Computed values

Crystal  Space group  Method  Remark  net magnetic moment μ [Bohr magnetons per atom]
Li$_4$(B$_{12}$H$_{12}$)Cl$_2$  R$\bar{3}$  r2SCAN+rVV10  -  0.0
Na$_2$CuFeO$_4$  C2/m  PBE+U  the magnetic order is undecided  0.0
Na$_2$CrO$_4$  P$\bar{3}$m1  DFT (r2SCAN)  -  0.0
Ca$_2$YTaO$_6$  R$\bar{3}$  hybrid DFT (HSE06)  -  0.0
NaY$_2$InSe$_4$  C2/m  r2SCAN+rVV10  -  0.0
VReO4  I41md  r2SCAN+U  -  0.7
PbO  P63/m  r2SCAN+rVV10  -  0.0
AgCuSe  P4/nmm  r2SCAN+rVV10  -  0.0
Ca$_4$NiPt$_4$Ag  Pmmm  DFT (r2SCAN)  -  0.0
ordered Hf$_{0.5}$Ti$_{0.5}$H$_3$  Pmna  DFT (r2SCAN)  -  0.0
Cs$_3$PaO$_4$  Amm2  DFT (r2SCAN)  -  0.0
BaCuO  I4/mmm  DFT-PBE  -  0.0
MgAlPSe  Pmn2$_1$  r2SCANh  -  0.0
Ba2CaCuCr2F14  C2/c  r2SCAN+U  the magnetic order is undecided  0.2
VMnP$_8$  C2  r2SCAN+rVV10  -  0.0
GaV$_5$O$_{10}$  P$\bar{1}$  r2SCAN+U  -  0.5
CrHf(BO$_3$)$_2$  P$\bar{1}$  r2SCAN+U  -  0.0
SrCa$_5$Sn$_3$  P3m1  DFT (r2SCAN)  -  0.0
AgTcCl6  Pc  r2SCAN+rVV10  -  0.2
SrZnB$_2$O$_5$  C222$_1$  DFT-PBE  -  0.0
RaZnTe$_2$  I$\bar{4}$m2  DFT (r2SCAN)  -  0.0
KCuZnTe$_2$  I$\bar{4}$m2  r2SCAN+rVV10  -  0.0
V$_{11}$Ga$_2$Al$_3$  P$\bar{4}$m2  DFT-PBE  -  0.0
Cu5Si2S7  C2  DFT-PBE  -  0.0
TlLaF$_6$  C2/m  DFT (r2SCAN)  -  0.0
Sr2MnZn2As2O2  I4/mmm  DFT (r2SCAN)  -  0.0
Li$_3$Co$_2$FeO$_6$  C2/m  r2SCAN+U  the magnetic order is undecided  0.1
Re$_5$BC$_2$  P3m1  DFT (r2SCAN)  -  0.0
YSF  P6$_3$/mmc  hybrid DFT (HSE06)  -  0.0
Ba2MgTeO6  Fm-3m  r2SCAN+D3  -  0.0
Fr2BeOsC6N6  Fm-3m, No. 225  r2SCAN+rVV10  -  0.0
HoPtSn  P$\bar{6}$2m  DFT-PBE  4f moments left out  0.0